crystal  symmetry  system  functional  result
Y5P4Sb  R-3m  -3% biaxial strain in the (10-10) plane  PET-OMAD-S (machine-learned potential)  energy relative to the unstrained structure 21.04 meV atom⁻¹; average in-plane normal stress (+ tensile, − compressive) -4.960 GPa
Na2Ba2UO2S4  #2  uniaxially strained by +2.4% along [001]  TASK  theoretical direct band gap 1.812 eV